Q: What does r²SCAN give for a (001) slab of Au-In compound Au3In (with a thickness of about 10 Å) (remark: doubtful)?
A: The density of states within about 0.2 eV of the Fermi level is 0.298 states/eV per atom.

Q: What does TM give for P substituting for Se (next to 3 Zr) in ZrPtSe2Te2 in P3m1 (1 in 8)?
A: The density of states within about 0.4 eV of the Fermi level is 0.209 states/eV per atom.

Task: estimate the B3LYP result for a neutral vacant Y site (site 1 of 3) in yttrium scandium aluminum nitride (Y6ScAlN8) in R-3m, rhombohedral (48 atoms per supercell) (remark: doubtful: the moment doesn't fit the electron count, so bands are partly filled on this k-mesh).
Answer: theoretical widest gap near the Fermi level 1.364 eV, theoretical gap between filled and empty levels 0.000 eV, net spin moment of the cell 2.5 μB and largest spin moment on one atom 0.429 μB

Task: estimate the HSE06+D3 result for In3Bi2SbTe9 in Cm, monoclinic.
Answer: theoretical smallest direct gap 0.833 eV

Task: estimate the rVV10 result for tin platinum oxide (SnPt2O6) in C2/m, monoclinic.
Answer: theoretical smallest direct gap 1.682 eV

Q: What does PBEsol give for the (100) surface of Mn-Zn-Ga compound Mn3Zn2Ga2 in C2/m, monoclinic (film 13.4 angstroms in thickness)?
A: The theoretical band gap is 0.0 eV.

Q: What does LDA give for the Co-Cu-In compound CoCuIn2 in P6/mmm, hexagonal?
A: The density of states within about 0.4 eV of the Fermi level is 0.743 states/eV per atom, the spin polarisation near the Fermi level is -53.47 % and the largest spin moment on one atom is 1.059 μB.

Task: estimate the r²SCAN result for Al substituting for Zn in Sr2ZnNSb in P21/m (1 in 8).
Answer: lattice constant a 7.086 Å, lattice constant b 4.197 Å, lattice constant c 8.902 Å, mean distance from the doped site to its nearest neighbour 1.813 Å and change in volume per atom 0.226 %

Q: What does HSE06 give for Al3InPAs3(11-20) in R3m, rhombohedral (film 4.1 angstroms in thickness)?
A: The theoretical band gap is 2.6 eV.

Q: What does optPBE-vdW give for neutral H at an interstitial site in rubidium magnesium iridium chloride (RbMgIrCl6) in P312, trigonal (27 atoms per supercell)?
A: The theoretical widest gap near the Fermi level is 1.802 eV and the theoretical gap between filled and empty levels is 0.214 eV.

Task: estimate the r²SCAN result for Sr substituting for La in LaGa2Al2 in I4/mmm (1 in 9).
Answer: lattice constant a 4.291 Å, lattice constant c 11.05 Å, mean distance from the doped site to its 16 nearest neighbours 3.407 Å and change in volume per atom 0.340 %

Task: estimate the r²SCAN result for N substituting for Si (site 2 of 4) in SnSi2 in P2/m (1 in 16).
Answer: substitution energy 1.1 eV

Q: What does RS-DDH give for barium calcium tin oxide (BaCaSn2O6) in Pmn21, orthorhombic?
A: The theoretical widest gap near the Fermi level is 3.996 eV and the theoretical gap between filled and empty levels is 3.996 eV.

Task: estimate the r²SCAN result for the (11-20) surface of Mg2Pb3S3Se2 in R-3m (4.0 Å film).
Answer: ionization potential 5.5 eV

Q: What does LDA give for WVGeSi3(110) in P4mm, tetragonal (film 11.3 angstroms in thickness)?
A: The density of states within about 0.2 eV of the Fermi level is 0.650 states/eV per atom.

Q: What does rev-vdW-DF2 give for an atomically thin sheet of LaFI2 in P63/mmc, hexagonal (2 monolayers)?
A: The ionization potential is 6.6 eV.

Q: What does SOGGA give for Heusler AlCu2Sc?
A: The volume is 14 Å³ per atom.

Task: estimate the HSE06 result for Ti3PN(110) in Cmcm, orthorhombic (film 12.1 angstroms in thickness).
Answer: work function 3.8 eV

Task: estimate the r²SCAN result for Nb on the Si site in SiO2 (silicon(IV) oxide) in P6322, hexagonal (1-in-12 replacement) (remark: doubtful).
Answer: largest spin moment on one atom 0.541 μB

Q: What does PBEsol give for the (110) surface of Y-Ir-Ni compound Y5Ir4Ni in P4/mmm, tetragonal (film 9.4 angstroms in thickness)?
A: The work function is 3.6 eV.

Q: What does r²SCAN give for Ga4Cu2S6IBr in P1, triclinic?
A: The mean electron mass is 0.24 electron masses.

Q: What does r²SCAN give for the Ti-Mn-Ga compound TiMn2Ga5 in I4/mmm, tetragonal?
A: The net moment is 0.7 μB per atom.

Q: What does r²SCAN give for the (110) surface of TiNiCuAl in F-43m (4.2 Å film)?
A: The mean distance to the nearest neighbour is 2.400 Å, the distance between the film's outermost nuclei is 2.097 Å and the shortest distance between two atoms is 2.349 Å.

Task: estimate the PBEsol result for a neutral vacant N site (site 1 of 5) in gallium aluminum nitride (Ga2Al3N5) in R3m, rhombohedral (relative to the pure elements, supercell of 40 atoms).
Answer: defect formation energy 3.7 eV